Computed values

crystal  space group  method  spin-splitting energy ΔE (VB) [meV]  linear-in-k valence-band spin-splitting parameter [eV Å]  conduction band spin-splitting energy [meV]  spin-splitting coefficient αCB [eV Å]
Rb₃Na₂NpO₆  C2/m, monoclinic  r2SCAN with spin–orbit coupling  0.00  0.00  0.00  0.00